First-principles data

Formula; Symmetry; Case; Theory; Remark; Result
Ti3O2; R-3c; (10-11) facet, slab thickness = 4.2 Å; DFT-r2SCAN; doubtful: it includes the strain energy of another functional's geometry; E_surf 1.81 J/m²
Mg2CdZnO4; P3m1; neutral Cd vacancy (VCd), 32-atom cell, chemical potentials of the pure elements; PW91; doubtful: it includes the strain energy of another functional's geometry; defect formation enthalpy ΔH_f 4.50 eV
AlN; F-43m; (110) facet, slab thickness = 6.2 Å; DFT-r2SCAN; -; E_surf 2.52 J/m²
Mg4P2Se; P4/mmm; Bi substitutional on Mg (BiMg) (next to 2 P and 2 Se), on 1 of 16 sublattice sites; r²SCAN+rVV10; doubtful: it includes the strain energy of another functional's geometry; substitution energy 0.87 eV